Calculated properties

the intermediate in the aqueous cleavage of the Ti-N bond of Ti(OOH)(OH)2-NHTi(OH)3 (a cluster model of titanium nitride in peroxide) by HF with H3O⁺, 3 further explicit waters, etchant at 1 mol/L, its parts already together, a path on which the metal first binds the new group; at this point: with the bond whole and a new group other than water on the metal by ωB97M-V/SMD//B3LYP-D4 → Wiberg index of the scissile Ti–N bond to the leaving group 0.47